With DD-RSH-CAM, we obtain for a vacant oxygen site in SrAgAsO4 (Cmcm, no. 63) (8f site, fractional coordinates 0, 0.25, 0.56) (remark: further charges may be stable) a transition level ε(2+/0) measured from the VBM of 1.19 eV and a transition level ε(2+/0) measured down from the CBM of 3.88 eV. With DFT-HSE06, we obtain for a vacant gallium site in copper beryllium gallium selenide (CuBeGaSe3) (Cm, no. 8) a transition level ε(2−/3−) measured from the VBM of 1.19 eV and a transition level ε(2−/3−) measured down from the CBM of 0.60 eV. With DFT-HSE06, we obtain for a sulfur atom occupying a fluorine lattice site in strontium zinc fluoride (SrZnF4) (I41/a, no. 88) (remark: further charges may be stable) a transition level ε(3+/+) measured from the VBM of 2.91 eV, a transition level ε(3+/+) measured down from the CBM of 4.69 eV, a transition level ε(+/0) measured from the VBM of 3.43 eV, a transition level ε(+/0) measured down from the CBM of 4.17 eV, a transition level ε(0/−) measured from the VBM of 3.76 eV and a transition level ε(0/−) measured down from the CBM of 3.84 eV. Calculations on a defect pair of a lithium atom occupying a gallium lattice site and a silicon atom occupying a gallium lattice site in gallium nitride with DFT-HSE06 yield a transition level ε(+/0) measured from the VBM of 0.22 eV, a transition level ε(+/0) measured down from the CBM of 2.98 eV, a transition level ε(0/−) measured from the VBM of 0.80 eV and a transition level ε(0/−) measured down from the CBM of 2.40 eV. Calculations on a defect pair of an aluminum atom occupying a boron lattice site and an aluminum atom occupying a boron lattice site in h-boron nitride with DFT-HSE06 (remark: Al_B–Al_B(0) has rearranged away from the named sites) yield a transition level ε(+/0) measured from the VBM of 0.28 eV and a transition level ε(+/0) measured down from the CBM of 5.27 eV. In the lab, Si (Fd-3m) shows a defect level above the valence band of 0.26 eV (for Zn, acceptor (0/-)), a defect level below the conduction band of 0.5 eV (for Zn, acceptor, deep), a defect level above the valence band of 0.31 eV (for Zn, double acceptor, lower level) and a defect level below the conduction band of 0.52 eV (for Zn, double acceptor, -/2- level). With DFT-HSE06, we obtain for Zn on Si's site in diamond cubic Si (Fd-3m) a transition level ε(0/−) measured from the VBM of 0.32 eV, a transition level ε(0/−) measured down from the CBM of 0.83 eV, a transition level ε(−/2−) measured from the VBM of 0.63 eV and a transition level ε(−/2−) measured down from the CBM of 0.52 eV. With DD-RSH-CAM, we obtain for a vacant nitrogen site in C8H4F3N (P21/c, no. 14) a transition level ε(+/0) measured from the VBM of 1.89 eV, a transition level ε(+/0) measured down from the CBM of 4.80 eV, a transition level ε(0/−) measured from the VBM of 5.88 eV and a transition level ε(0/−) measured down from the CBM of 0.81 eV. Calculations on a defect pair of a lanthanum atom occupying a hafnium lattice site and a scandium atom occupying a hafnium lattice site in ferroelectric orthorhombic hafnium oxide with DFT-r2SCAN (remark: the host may rearrange around La_Hf–Sc_Hf(+2); the host may rearrange around La_Hf–Sc_Hf(+1)) yield a transition level ε(2+/+) measured from the VBM of -0.17 eV. Calculations on a vacant zinc site in ordered Cd0.5Zn0.5Te (P3m1, no. 156) with DFT-HSE06 (remark: further charges may be stable) yield a transition level ε(2+/0) measured from the VBM of 0.02 eV and a transition level ε(2+/0) measured down from the CBM of 1.67 eV. With DFT-HSE06, we obtain for a defect pair of a germanium atom occupying an yttrium lattice site and interstitial oxygen in bixbyite yttrium oxide (remark: the host may rearrange around Ge_Y–O_i(+3)) a transition level ε(3+/2+) measured from the VBM of 0.65 eV and a transition level ε(3+/2+) measured down from the CBM of 5.01 eV. Calculations on hydrogen at an interstitial site in ordered Mg0.25Zn0.75S (I-42m, no. 121) with DFT-HSE06 yield a transition level ε(+/−) measured from the VBM of 2.30 eV and a transition level ε(+/−) measured down from the CBM of 1.31 eV. Calculations on a nitrogen atom occupying an oxygen lattice site in magnesium zinc oxide (MgZn2O3) (Imm2, no. 44) (crystallographic site 4d, (x, y, z) = (0, 0.17, 0.75)) with r²SCAN with HSE06 band edges yield a transition level ε(+/0) measured from the VBM of 0.80 eV, a transition level ε(+/0) measured down from the CBM of 2.41 eV, a transition level ε(0/−) measured from the VBM of 2.14 eV and a transition level ε(0/−) measured down from the CBM of 1.07 eV.